r2SCAN predicts that the (101) surface of MnFeGe2 in P21 has a surface energy of 0.83 J/m².

HSE06 gives Zn2BeSi3N6 in Pna21 a theoretical least direct gap of 5.65 eV, a density of 4.42 g/cm³ and an energy above competing phases of 37 meV/atom.

r²SCANh predicts that Mg6HfV2O10 in No. 11 has a density of 5.08 g/cm³ and an energy above competing phases of 50 meV/atom.

r2SCAN gives TlAgS in No. 61 a net moment of 0.00 μB per atom.

r²SCAN+U predicts that KCuFe2O4 in No. 187 has a net moment of 0.00 μB per atom.

r2SCAN predicts that BaSnGe in No. 156 has a density of 5.68 g/cm³, an energy above competing phases of 11 meV/atom and a cohesive energy of 3.69 eV/atom.

r²SCANh, of the electrons alone, at long wavelengths gives MgTiMoO6 in No. 143 a birefringence of 0.449 and a refractive index of 2.139.

r2SCAN predicts that BeH2 in P42/mnm has a bulk modulus of 83 GPa.

r2SCAN gives BaIn4Se7 in Pmn21 (temperature: 300) a lattice thermal conductivity along c at 300 K by the Boltzmann equation in r2SCAN of 0.40 W/(m K).

r²SCAN+U predicts that Ta3V5O20 in No. 75 has an energy of formation of -2.63 eV per atom.

r2SCAN gives CuSbTe2 in No. 186 a volume of 28.5 Å³ per atom.

r2SCAN predicts that HfRe2B in No. 63 has a volume of 13.8 Å³ per atom.

Boltzmann equation in PET-MAD, on a structure that the potential relaxed and DFT didn't gives TlCu3Sc2S5 in No. 63 (temperature: 300) a mean lattice thermal conductivity at 300 K by the Boltzmann equation in a learned potential of 1.17 W/(m K), a lattice thermal conductivity in its best direction at 300 K by the Boltzmann equation in a learned potential of 1.61 W/(m K), a lattice thermal conductivity in its worst direction at 300 K by the Boltzmann equation in a learned potential of 0.72 W/(m K), a ratio of the best direction's lattice thermal conductivity to the worst's at 300 K by the Boltzmann equation in a learned potential of 2.22, a mean lattice thermal conductivity with one isotope of each element at 300 K by the Boltzmann equation in a learned potential of 1.17 W/(m K) and a mean width of the phonons, as a share of their frequency, at 300 K by the Boltzmann equation in a learned potential of 5.21 %.

Meep, on r²SCAN with the gap of HSE06 predicts that ZnAs2Cl2 in No. 164 has a wire-grid extinction ratio at 193 nm of 24.3 dB and a wire-grid transmittance at 193 nm of 28 %.

r2SCAN predicts that LiTi6C5O2 in No. 166 has a density of 4.64 g/cm³, an energy above competing phases of 3 meV/atom, a cohesive energy of 6.79 eV/atom and a states at Fermi level of 0.17 per eV per atom.

r²SCAN+rVV10 predicts that NaMo3Tc3Te3Se5 in No. 1 has an energy of formation of -0.64 eV per atom.

HSE06 predicts that LaB3O6 in No. 9 has an energy of formation of -2.82 eV per atom.

r2SCAN predicts that Ac2Ge2O7 in P-1 has a bulk modulus of 104 GPa.

AMSET without the carriers' screening of phonons (r²SCAN's bands fitted to HSE06's, with spin-orbit coupling) gives TlCuHfS3 in No. 11 (temperature: 900, bands: hse06, carriers: electrons, doping: 19) a Seebeck coefficient with 10¹⁹ electrons per cm³ at 900 K by AMSET of -511 μV/K, a peak power factor with electrons at 900 K by AMSET of 6.5 μW/(cm K²), a peak power factor with electrons at 900 K by AMSET along the best axis of 16.8 μW/(cm K²), a ratio of the best axis's peak power factor with electrons at 900 K by AMSET to the worst axis's at that doping of 13.8 and a peak figure of merit with electrons at 900 K for an assumed lattice of 0.45.

HSE06 predicts that La2ZnSnO6 in No. 14 has an energy of formation of -2.61 eV per atom.

r2SCAN predicts that Li2BeSiO4 in Pc (temperature: 300) has a lattice thermal conductivity in its best direction at 300 K by the Boltzmann equation in r2SCAN of 28.80 W/(m K), a mean lattice thermal conductivity with one isotope of each element at 300 K by the Boltzmann equation in r2SCAN of 27.57 W/(m K), a share of the heat-carrying phonons' scattering that is by four-phonon collisions at 300 K by the Boltzmann equation in r2SCAN of 3.5 %, a free path beyond which half of the heat is carried at 300 K by the Boltzmann equation in r2SCAN of 82.4 nm, a lattice thermal conductivity along a at 300 K by the Boltzmann equation in r2SCAN of 27.55 W/(m K) and a lattice thermal conductivity along b at 300 K by the Boltzmann equation in r2SCAN of 25.16 W/(m K).

LDA gives cubic antiperovskite Ti3TlN a bulk modulus of 182 GPa.

r2SCAN gives P4Se3 in No. 160 a volume of 29.4 Å³ per atom.

MPB, on r²SCAN with the gap of HSE06 predicts that rhombohedral perovskite LaAlO3 has a shortest wavelength at which a waveguide's dispersion is anomalous of 526 nm.